DFT results

At the HISS level, H_i in a-In-Ga-O (In:Ga = 1:1) (simulation cell of 180 atoms, sample ID 6) (remark: a learned potential made the glass; not checked against measurements) shows a transition level below conduction band (+1/-1, between each charge's most stable site, counting only the hydride at -1) of -0.67 eV and a transition level below conduction band (+1/-1, between each charge's most stable site) of -0.46 eV.
At the LDA level, wurtzite AlN with Be on 2.08% of the cation sites and O on 2.08% of the anion sites (stress-free, one quasi-random Al47BeN47O cell, uniform polarization reversal through the layered hexagonal structure) (remark: not checked against measurements) shows a switching barrier of 192.9 meV per formula unit, an energy of the reversed state relative to the start, with the dopants left in place of 0.0 meV per formula unit and a spontaneous polarization (half the charge switched along c) of 135.6 μC/cm².
According to ωB97X-D3(BJ), gaseous SiH2(OMe)⁺ (singlet, cation of: dihydrido(methoxo)silicon) has a Si-H distance (center to ligand) of 1.468 Å, a Si-O distance of 1.555 Å, a H-Si-H angle of 124 degrees, a smallest H-Si-O angle of 116 degrees and a largest H-Si-O angle of 120 degrees.
According to r²SCAN+rVV10, the 180° domain wall on (010) in polar orthorhombic (Pca21) Zr0.929Ce0.071O2 (with the tetragonal pattern reversed and the polar layers in register, which is locally Pbca, one random arrangement of 168 sites) (remark: not checked against measurements) has a wall energy of -25 mJ/m² and a mean barrier for the wall to move one step, held flat (with oxygen crossing the cation plane) of 215 mJ/m².